Simulation summary

We ran PBEsol on the (100) surface of TiW in Cmmm (11.0 Å film) and found that its electronic density of states near the Fermi level (within about 0.2 eV) is 1.290 states/eV per atom.

We ran PBEsol on PdRu₃(111) in No. 221 (13.1 Å film) (remark: doubtful) and found that its electronic density of states near the Fermi level (within about 0.2 eV) is 1.296 states/eV per atom.

We ran LDA on the (100) face of TiAl (titanium monoaluminide) in No. 129 (9.8 Å film) and found that its electronic density of states near the Fermi level (within about 0.2 eV) is 1.008 states/eV per atom.

We ran RPBE on GaAlNAs in No. 156 and found that its electronic density of states near the Fermi level (within about 0.2 eV) is 0.100 states/eV per atom.